Within r2SCAN, TiGe (Pnma) (remark: the crystal is unstable) is found to have an energy liberated on incorporation of H2 of 0.38 eV per molecule.
Ti5AlSb2 (#140) was studied in r2SCAN, where its energy liberated on incorporation of H2 equals 1.10 eV per molecule and its first-step H2 uptake by mass equals 0.40 %.